r2SCAN+U run on nickel metavanadate (space group C2/m) finished: density = 4.29 g/cm³, energy above competing phases = 11 meV/atom